HfSiO4 (I41/amd), (110) face, 4.6 Å slab / MACE-MPA-0 (machine-learned potential) / specific surface energy 1.23 J/m2
SrMg2Au (Cmcm), (110) face, 16.4 Å slab / r2SCAN+SOC / specific surface energy 0.83 J/m2